r2SCAN predicts that W3TiSi2C6 [P31m] has a volume of 12 Å³/atom. PW91 gives Ga2AlAs3 [P3m1] a calculated largest gap near E_F of 0.466 eV and a calculated energy of the lowest unoccupied state relative to the highest occupied state of 0.466 eV. rev-vdW-DF2 predicts that ordered PtS0.5Se1.5 [Pm] has a volume of 20 Å³/atom. HSE06 gives Bi substituting for S (site 2 of 5) in Sn3S5Se [P3m1] (1 in 20) a total spin moment per cell of 1 Bohr magnetons and a largest single-site spin moment (m_max) of 0.376 Bohr magnetons.